| Formula | Space group | Case | Functional | Remark | Result | experiment |
|---|---|---|---|---|---|---|
| BiCdInMg | Pmmm | -1.6% uniaxial strain parallel to [001] | r2SCAN meta-GGA | - | longest Cd–neighbour distance in the first coordination sphere 3.429 Å | - |
| ordered Sc2Se0.5S2.5 | Pm | - | DFT (PBEsol) | - | ΔEf -1.90 eV per atom | - |
| Al2MnPd9 | P-3m1 | - | DFT (PBEsol) | - | computed energy band gap 0.00 eV | - |
| PdLiIn2 | Fm-3m | - | DFT (PBEsol) | - | ΔEf -0.49 eV per atom | - |
| AuBa2CoN | P4/mmm | - | PET-OMat-S (machine-learned potential) | - | incompressibility 62 GPa | - |
| TaPdCu | P-6m2 | - | HSE06 hybrid DFT | - | lowest Γ-point phonon frequency excluding acoustic modes (imaginary reported as negative) 47.24 cm^-1 | - |
| 1T-manganese diselenide | P-3m1 | (0001) in-plane biaxial strain of +0.75% | DFT-LDA | - | net magnetic moment μ 0.93 μ_B/atom | MnSe2 (P-3m1): saturation moment per atom 1.3 μB (monolayer, film, approximate, MBE-grown on GaSe-seeded GaAs) |
| TlSiS3 | P-31m | - | DFT-LDA | - | G_Hill 17.04 GPa; Hill Young's modulus EH 44.27 GPa; elastic modulus C11 103.2 GPa; elastic modulus C12 39.55 GPa; elastic modulus C13 13.54 GPa | - |
| SnSi4C5 | P3m1 | - | DFT (PBEsol) | - | incompressibility 198 GPa | - |
| Ti3RuAl2N2 | P3m1 | - | DFT (PBEsol) | without LO-TO splitting | highest Γ-point phonon frequency 605 cm^-1 | - |
| WReTe4 | R3m | - | r²SCAN+rVV10 | - | D_calc 9.317 g/cm^3; average nearest-neighbor distance ⟨dNN⟩ 2.705 Å; a 3.622 Å; unit-cell edge length c 41.44 Å; average nearest-neighbor distance at the 6-coordinate Re site 2.674 Å | - |
| PbSeTeZn | Cc | - | DFT (PBEsol) | - | incompressibility 34 GPa | - |